Simulation summary

We ran r2SCAN+rVV10 on R-3m KLaTe2(01-12)/P63/mmc MoTe2(0001), coincidence cell 2 and found that its work of separation is 0.186 J/m², its shortest distance across is 3.69 Å and its interface dipole is 0.00599 eV.

We ran r2SCAN+rVV10 on Im-3m W(100)/Fm-3m TaN(100) and found that its work of separation is 6.41 J/m², its shortest distance across is 2.14 Å and its contact potential is 1.10 eV.

We ran r2SCAN+rVV10 on Fm-3m Cu(100)/Fm-3m RbF(100) (remark: this method failed a lab check: work of separation) and found that its work of separation is 0.353 J/m².

We ran r2SCAN+rVV10 on Fm-3m ScSb(100)/P63/mmc LaSeF(10-14), coincidence cell 2 (remark: this method failed a lab check: work of separation) and found that its work of separation is 0.777 J/m².

When I-42d CuInTe2(110) on I4/mmm SrO2(001) is calculated with r2SCAN+rVV10, the work of separation is 0.274 J/m², the shortest distance across is 2.21 Å and the interface dipole is 0.998 eV.

We ran r2SCAN+rVV10 on Pm-3m MgPd(100)/Pbcn Rh2S3(100) (remark: this method failed a lab check: work of separation) and found that its work of separation is 2.30 J/m².

We ran r2SCAN+rVV10 on Pm-3m KMgH3(100)/Fd-3m MgIn2S4(100) and found that its work of separation is 1.35 J/m², its shortest distance across is 1.79 Å and its interface dipole is -2.87 eV.

When Fm-3m MgO(100)/Fm-3m Ar(100) is calculated with r2SCAN+rVV10, the work of separation is 0.145 J/m², the shortest distance across is 3.27 Å and the interface dipole is 0.316 eV.